Simulation summary

F_O in a-InGaZnO4 (cooling rate 270 K/ps), threefold O site in the pristine host, with Ga at 1.82 Å and In at 2.14 and 2.32 Å; HSE06 (relaxed in HSE06) (remark: a learned potential made the glass; not checked against measurements; one site in one model); (1+/1−) charge transition level below the CBM -0.71 eV